{"formula": "Y3AsS2", "sg": "Immm", "case": "(100) surface, 7.9 Å film", "xc": "SevenNet-l3i5 (machine-learned potential)", "surface formation energy [J/m²]": 1.02}
{"formula": "Nb8Pt", "sg": "No. 139", "case": "(1 1 0) face, film thickness 13.7 Å", "xc": "HSEsol", "WF [eV]": 4.62}
{"formula": "ordered Zr0.5Ti0.5AsTe0.25Se0.75", "sg": "No. 5", "xc": "r2SCAN", "theoretical density [g/cm3]": 6.522, "mean nearest-neighbour distance [angstrom]": 2.650, "lattice parameter a [angstrom]": 6.347, "unit-cell edge length b [angstrom]": 12.73, "lattice constant c [angstrom]": 6.349, "∠(a, c) of the conventional cell [deg]": 110.7}
{"formula": "CrHf2Si2", "sg": "No. 127", "case": "Cu substituting for Cr, 1 in every 6 substituted", "xc": "r2SCAN", "lattice parameter a [angstrom]": 6.438, "lattice constant c [angstrom]": 3.844, "average distance from the dopant site to its 4 nearest neighbors [angstrom]": 2.562, "relative change in volume per atom [%]": 0.211}
{"formula": "lanthanum scandate", "sg": "No. 11", "xc": "PBEsol", "remark": "without LO-TO splitting", "top zone-centre optical mode [1/cm]": 601}
{"formula": "ordered Ga0.2Al0.8P0.4Sb0.6", "sg": "No. 8", "case": "(0 1 0) face, film thickness 8.3 Å", "xc": "HSE03", "calculated min. direct gap [eV]": 1.573}
{"formula": "Ba4P2S", "sg": "No. 141", "xc": "DD-r2SCANH", "calculated maximum bandgap in the neighbourhood of the Fermi energy [eV]": 2.281, "calculated gap between the highest occupied and lowest unoccupied levels [eV]": 2.281}
{"formula": "xieite (iron chromite)", "case": "neutral Cr on the Fe site, 42-atom supercell", "xc": "HSEsol", "calculated gap between the highest occupied and lowest unoccupied levels [eV]": 2.474, "cell spin magnetic moment [μ_B]": 0.000, "maximum site-projected spin moment [μ_B]": 3.656}
{"formula": "GeNiTa", "sg": "No. 62", "case": "(0 1 0) face, film thickness 5.6 Å", "xc": "PBEsol", "WF [eV]": 4.76}
{"formula": "GaIn6", "sg": "No. 12", "case": "Mg substituting for In (next to 2 Ga and 10 In), 1 in every 24 substituted", "xc": "PET-MAD-S 1.6 (machine-learned potential)", "remark": "doubtful: it relaxed to a cell whose proportions differ from the given one's by over 8%", "energy of substitution [eV]": -0.22}
{"formula": "Ag3Au2In16Ni3", "sg": "No. 23", "xc": "PBEsol", "average volume per atom [Å³ per atom]": 20.2}
{"formula": "S2Se2SnZr", "sg": "No. 8", "case": "neutral native S interstitial, relative to the pure elements, supercell of 24 atoms", "xc": "LAK", "remark": "doubtful: it includes the strain energy of another functional's geometry", "formation enthalpy [eV]": 0.70}